Calculations on gaseous VO2(OH) (name: hydroxodioxovanadium) with ωB97M-V//ωB97X-D3(BJ) yield a contribution of vanadium 3d atomic orbitals to the molecular orbital holding the excess electron in the relaxed anion of 70 %, a contribution of vanadium 4s atomic orbitals to the molecular orbital holding the excess electron in the relaxed anion of 17 %, a contribution of oxygen 2p atomic orbitals to the molecular orbital holding the excess electron in the relaxed anion of 12 % and a root-mean-square (RMS) radius of the orbital occupied by the extra electron in the geometry-optimized anion of 1.2 angstrom.

Calculations on gaseous VCl3(SMe) (name: trichloro(methanethiolato)vanadium) with ωB97M-V//ωB97X-D3(BJ) yield a contribution of vanadium 3d atomic orbitals to the molecular orbital holding the excess electron in the relaxed anion of 62 %, a contribution of sulfur 3p atomic orbitals to the molecular orbital holding the excess electron in the relaxed anion of 20 %, a contribution of chlorine 3p atomic orbitals to the molecular orbital holding the excess electron in the relaxed anion of 15 % and a root-mean-square (RMS) radius of the orbital occupied by the extra electron in the geometry-optimized anion of 1.6 angstrom.

Calculations on gaseous VCl3(NCO) (name: trichloro(isocyanato)vanadium) with ωB97M-V//ωB97X-D3(BJ) yield a contribution of vanadium 3d atomic orbitals to the molecular orbital holding the excess electron in the relaxed anion of 71 %, a contribution of chlorine 3p atomic orbitals to the molecular orbital holding the excess electron in the relaxed anion of 18 % and a root-mean-square (RMS) radius of the orbital occupied by the extra electron in the geometry-optimized anion of 1.5 angstrom.

With ωB97M-V//ωB97X-D3(BJ), we obtain for gaseous V(SiH3)3 (name: tris(silyl)vanadium) a contribution of vanadium 3d atomic orbitals to the molecular orbital holding the excess electron in the relaxed anion of 73 %, a contribution of silicon 3p atomic orbitals to the molecular orbital holding the excess electron in the relaxed anion of 15 %, a contribution of hydrogen 1s atomic orbitals to the molecular orbital holding the excess electron in the relaxed anion of 5 %, a contribution of silicon 3s atomic orbitals to the molecular orbital holding the excess electron in the relaxed anion of 4 % and a root-mean-square (RMS) radius of the orbital occupied by the extra electron in the geometry-optimized anion of 1.6 angstrom.

Calculations on gaseous VCl3(NHMe) (name: trichloro(methylamido)vanadium) with ωB97M-V//ωB97X-D3(BJ) yield a contribution of vanadium 3d atomic orbitals to the molecular orbital holding the excess electron in the relaxed anion of 64 %, a contribution of chlorine 3p atomic orbitals to the molecular orbital holding the excess electron in the relaxed anion of 17 %, a contribution of nitrogen 2p atomic orbitals to the molecular orbital holding the excess electron in the relaxed anion of 14 % and a root-mean-square (RMS) radius of the orbital occupied by the extra electron in the geometry-optimized anion of 1.5 angstrom.